Simulation summary

a regular Si-Si bond with added H and NH2 near the interface of nitrided SiO2 on Si(001), 1.2 Å into the Si from interface 1 by TASK (remark: one site in one model; shallow levels aren't counted; a lower structure may be missing) => defect charge stable across the Si bandgap 0.00 e
regular Si-Si bond near the Si$_4$O$_5$N$_2$/Si(001) interface with an O atom added, 0.1 Å into the amorphous Si4O5N2 from interface 2 by r2SCAN (remark: one site in one model; shallow levels aren't counted; the defect moves or rebonds away from this site) => defect charge stable across the Si bandgap 0.00 e
a Si vacancy with added 4 H near the interface of HfSiO4 on Si(001), 3.1 Å into the Si from interface 1, the upper (001) face of Si against HfSiO4 by HSE06 (remark: one site in one model; shallow levels aren't counted) => defect charge stable across the Si bandgap 0.00 e
O vacancy near the interface in Hf$_{0.5}$Zr$_{0.5}$O$_2$/SiO$_2$/Si(001), 0.9 Å into the amorphous SiO2 from interface 2, the first interface of SiO2 with Hf0.5Zr0.5O2, at a site bonded to 1 Si + 1 Zr by r2SCAN (remark: one site in one model; shallow levels aren't counted; includes a wider rearrangement of the stack) => defect charge stable across the Si bandgap 2 e
near-interface N dangling-bond defect (N bonded to two Si) with additional F in Si$_2$N$_2$O/Si(001), 4.6 Å into the amorphous Si2N2O from interface 1 by HSE06 (remark: one site in one model; shallow levels aren't counted; a lower structure may be missing) => defect charge stable across the Si bandgap 0.00 e
B-for-Si substitution near the HfO$_2$/Si(001) interface, 8.6 Å into the Si from interface 1, the upper (001) face of Si against HfO2 by HISS (remark: one site in one model; shallow levels aren't counted) => defect charge stable across the Si bandgap -1 e
nitrogen vacancy near the Si$_3$N$_4$/Si(001) interface, 2.1 Å into the amorphous Si3N4 from interface 1 by TASK (remark: one site in one model; shallow levels aren't counted; the defect moves or rebonds away from this site) => defect charge stable across the Si bandgap 1 e